According to GGA-PBEsol, CoSiTi in Pnma, No. 62 (remark: without LO-TO splitting) has a highest zone-center phonon of 453 cm-1. At the SCAN level, NaSe2Ta in P-6m2, No. 187 shows a theoretical smallest direct gap of 1.359 eV. According to GGA-PBEsol, GeMg2Rh4Zr in P4/mmm, No. 123 has a volume of 15 Å³/atom. According to r2SCAN+SOC, PbSi8C in R3m has a density of states within about 0.2 eV of the Fermi level of 0.112 states/eV per atom. At the HSE06 level, BiCs2K2PZn in R3m, No. 160 shows a volume of 45 Å³/atom. According to HSE06, AsCa3Na3Sb2 in P-62m, No. 189 has a formation energy of -0.9 eV/atom. At the LMBJ level, AlB3N4 in P-43m, No. 215 shows a theoretical band gap of 5.1 eV. At the HSE06 level, ordered Sc0.75Ga0.25N in Cmmm, No. 65 shows a theoretical band gap of 1.6 eV. According to HSE06, Al4CuIr3 in P4/mmm, No. 123 has a bulk modulus of 212 GPa. At the PET-OMAD-S (machine-learned potential) level, Mg2O3Sr in P-3m1, No. 164 shows a shear modulus (Hill average) of 80.98 GPa, a Young's modulus (Hill average) of 199.9 GPa, an elastic constant C11 of 224.1 GPa, an elastic constant C12 of 88.70 GPa, an elastic constant C13 of 51.18 GPa and an elastic constant C33 of 298.9 GPa. At the GGA-PBEsol level, HfZr5Rh4Cu2 in I4mm (+4.5% biaxial strain in the (110) plane) shows a density of states within about 0.4 eV of the Fermi level of 0.891 states/eV per atom, an energy relative to the unstrained cell of 18.18 meV/atom and a mean in-plane stress, positive in tension of 3.967 GPa. According to r²SCAN, Ni3W in Pm-3n, No. 223 has a bulk modulus of 266 GPa.